Simulation summary

HfN2Zr2 (space group Immm) was studied in HSE06 hybrid DFT, where its electronic DOS in a window of about ±0.2 eV centered on the Fermi energy equals 0.317 states/eV per atom. Within GGA-PBEsol, Ba2InMg3 (space group R-3m) is found to have an elastic modulus C33 of 49.25 GPa, an elastic modulus C44 of 15.56 GPa, an isotropic Poisson ratio (VRH) of 0.251, a polycrystalline longitudinal sound velocity of 3.442 km s⁻¹, an aggregate shear-wave velocity VS of 1.985 km s⁻¹ and a Debye characteristic temperature from elastic data of 208.3 K.